[r2SCAN] Mo2N4TaW (space group P-3m1): lattice parameter a = 2.854 angstrom, cell parameter along the c axis = 11.56 angstrom, density = 12.48 g cm⁻³, mean NN distance = 2.172 angstrom, minimum distance from Ta to its nearest neighbors = 2.246 angstrom, longest center-to-vertex distance in the Ta coordination polyhedron = 2.246 angstrom
[r2SCAN] AuInPd4 (space group C2/m), under an applied pressure of 9 GPa: lattice parameter a = 8.788 angstrom, b-axis length = 3.881 angstrom, cell parameter along the c axis = 5.660 angstrom, density = 13.36 g cm⁻³, mean NN distance = 2.767 angstrom, minimum distance from In to its nearest neighbors = 2.765 angstrom
[r2SCAN] Ag2GaInTe4 (space group I-4), under an applied pressure of 8 GPa: lattice parameter a = 6.181 angstrom, cell parameter along the c axis = 11.89 angstrom, density = 6.660 g cm⁻³, mean NN distance = 2.593 angstrom
[r2SCAN] MgSeTe4Zn4 (space group Imm2), -1.2% [001] uniaxial strain: lattice parameter a = 4.327 angstrom, b-axis length = 4.329 angstrom, cell parameter along the c axis = 30.14 angstrom, density = 5.149 g cm⁻³, mean NN distance = 2.615 angstrom, minimum distance from Zn to its nearest neighbors = 2.517 angstrom
[r2SCAN] Mo5Sc (space group P4/mmm): lattice parameter a = 3.162 angstrom, cell parameter along the c axis = 9.855 angstrom, density = 8.841 g cm⁻³, mean NN distance = 2.729 angstrom, mean separation ⟨d⟩ between scandium and its 14 closest neighbors = 3.039 angstrom
[r2SCAN+rVV10] Ti3S2Se3Te (space group P3m1): lattice parameter a = 3.529 angstrom, cell parameter along the c axis = 18.31 angstrom, density = 4.811 g cm⁻³, mean NN distance = 2.514 angstrom, minimum distance from Ti to its nearest neighbors = 2.422 angstrom, longest center-to-vertex distance in the Ti coordination polyhedron = 2.768 angstrom
[r2SCAN] Ta2NbV3Mn6 (space group Cmmm), +3% biaxial strain in the (010) plane: lattice parameter a = 4.303 angstrom, b-axis length = 12.22 angstrom, cell parameter along the c axis = 6.092 angstrom, density = 9.718 g cm⁻³, mean NN distance = 2.516 angstrom, minimum distance from V to its nearest neighbors = 2.489 angstrom
[r2SCAN] AgCu2SbTe4 (space group I-42m), at 4 GPa: lattice parameter a = 6.082 angstrom, cell parameter along the c axis = 11.94 angstrom, density = 6.520 g cm⁻³, mean NN distance = 2.565 angstrom, minimum distance from Te to its nearest neighbors = 2.508 angstrom, longest center-to-vertex distance in the Te coordination polyhedron = 2.768 angstrom
[r2SCAN] CdMg2Te4Zn (space group Cm), -1.5% [010] uniaxial strain: lattice parameter a = 16.84 angstrom, b-axis length = 4.452 angstrom, cell parameter along the c axis = 7.880 angstrom, density = 4.686 g cm⁻³, mean NN distance = 2.727 angstrom, minimum distance from Te to its nearest neighbors = 2.671 angstrom
[r2SCAN] Cd2STe2Zn (space group Cm): lattice parameter a = 14.39 angstrom, b-axis length = 4.372 angstrom, cell parameter along the c axis = 6.179 angstrom, density = 5.436 g cm⁻³, mean NN distance = 2.520 angstrom, conventional unit-cell parameter β = 114.8 degrees
[r2SCAN] In2S2Se2Zn (space group P1): lattice parameter a = 5.601 angstrom, b-axis length = 5.646 angstrom, cell parameter along the c axis = 6.926 angstrom, density = 4.748 g cm⁻³, mean NN distance = 2.423 angstrom, mean separation ⟨d⟩ between selenium and its 3 closest neighbors = 2.555 angstrom
[HSE06] CdCl4K2 (space group C2/m) (remark: doubtful: two programs disagree under PBEsol): lattice parameter a = 13.66 angstrom